First-principles data

TlNbO₄ (space group P2/c) was studied in r2SCAN+rVV10, where its ΔHf equals -2.1 eV per atom. IrGaSn (space group R3̄m) was studied in r2SCAN meta-GGA, where its ΔHf equals -0.3 eV per atom. alpha-ZrNI was studied in vdW-DF3-opt2, where its ΔHf equals -1.5 eV per atom. Within r2SCAN meta-GGA, MgCu₃ZnIn (space group R3m) is found to have a ΔHf of -0.2 eV per atom.